bare Cu(100), ordered monolayer of the phosphonic acid C6H7O3P (R-PO(OH)2 → RPO3H* + ½ H2, R = phenyl), 4.51 molecules per nm², 2 per cell / BEEF-vdW on rev-vdW-DF2 geometries (remark: this kind of calculation missed its lab check; such changes were mostly too negative) / ΔΦ: -1.59 eV
bare monoclinic HfO2(-111), ordered monolayer of the alcohol C4H10O (R-OH → RO* + H*, R = butyl, H* on a surface anion), 2.29 molecules per nm², 1 per cell / r²SCAN+rVV10 on rev-vdW-DF2 geometries (remark: this kind of calculation missed its lab check; such changes were mostly too negative) / change in work function after coating, taken as the vacuum-level step with band bending neglected: -0.68 eV
clean α-Al2O3(0001) surface, ordered monolayer of the phosphonic acid C12H24F3O3P (R-PO(OH)2 → RPO3H* + H*, R = 12,12,12-trifluorododecyl, H* on a surface anion), 2-molecule cell, 3.41 molecules/nm² / r²SCAN+rVV10 on rev-vdW-DF2 geometries (remark: this kind of calculation missed its lab check; such changes were mostly too negative; protons moved, so the layer isn't quite the equation's product; includes a rearrangement of the surface) / change in work function after coating, taken as the vacuum-level step with band bending neglected: 0.27 eV
bare W(110) surface, ordered monolayer of the phosphonic acid C12H27O3P (R-PO(OH)2 → RPO3* + H2, R = dodecyl), 1-molecule cell, 4.72 molecules/nm² / BEEF-vdW on rev-vdW-DF2 geometries (remark: this kind of calculation missed its lab check; such changes were mostly too negative) / ΔΦ: -1.59 eV
bare monoclinic WO3(001) substrate, ordered monolayer of the amine C10H6F17N (R-NH2 → RNH2*, R = 1H,1H,2H,2H-perfluorodecyl), 2-molecule cell, 3.69 molecules/nm² / optB88-vdW on rev-vdW-DF2 geometries (remark: this kind of calculation missed its lab check; such changes were mostly too negative) / change in work function after coating, taken as the vacuum-level step with band bending neglected: -0.62 eV
pristine (100) face of TiN, ordered monolayer of the phosphonic acid C6H7O3P (R-PO(OH)2 → RPO3* + H2, R = phenyl), 2-molecule cell, 4.48 molecules/nm² / BEEF-vdW on rev-vdW-DF2 geometries (remark: this kind of calculation missed its lab check; such changes were mostly too negative) / ΔΦ: 0.62 eV
bare Ru(0001), ordered monolayer of the thiol C11H22S (R-SH → RS* + ½ H2, R = undec-10-enyl), 3.97 molecules per nm², 1 per cell / rev-vdW-DF2 (remark: this kind of calculation missed its lab check; such changes were mostly too negative) / ΔΦ: -2.04 eV
pristine anatase TiO2(101), ordered monolayer of the carboxylic acid C12H24O2 (R-COOH → RCOO* + H*, R = undecyl, H* on a surface anion), 2-molecule cell, 3.45 molecules/nm² / rev-vdW-DF2 (remark: this kind of calculation missed its lab check; such changes were mostly too negative) / change in work function after coating, taken as the vacuum-level step with band bending neglected: -1.06 eV
bare Ta(110) surface, ordered monolayer of the phosphonic acid C12H27O3P (R-PO(OH)2 → RPO3H* + ½ H2, R = dodecyl), 1-molecule cell, 4.35 molecules/nm² / rev-vdW-DF2 (remark: this kind of calculation missed its lab check; such changes were mostly too negative) / ΔΦ: -2.46 eV
(0001) face of α-quartz (SiO2) carrying 9.7 geminal silanol groups per square nanometre, ordered monolayer of the silanetriol C12H28O3Si (O-H* + R-Si(OH)3 → O-Si(OH)2R* + H2O, R = dodecyl), 1-molecule cell, 4.87 molecules/nm² / optB88-vdW on rev-vdW-DF2 geometries (remark: this kind of calculation missed its lab check; such changes were mostly too negative; the silanes aren't cross-linked; includes a rearrangement of the surface) / change in work function after coating, taken as the vacuum-level step with band bending neglected: -1.52 eV
bare Mo(110), ordered monolayer of the thiol C11H22S (R-SH → RS* + ½ H2, R = undec-10-enyl), 4.77 molecules per nm², 1 per cell / BEEF-vdW on rev-vdW-DF2 geometries (remark: this kind of calculation missed its lab check; such changes were mostly too negative) / ΔΦ: -1.53 eV
bare monoclinic ZrO2(-111) substrate, ordered monolayer of the carboxylic acid C19H38O2 (R-COOH → RCOO* + H*, R = octadecyl, H* on a surface anion), 2-molecule cell, 4.51 molecules/nm² / r²SCAN+rVV10 on rev-vdW-DF2 geometries (remark: this kind of calculation missed its lab check; such changes were mostly too negative) / change in work function after coating, taken as the vacuum-level step with band bending neglected: -1.31 eV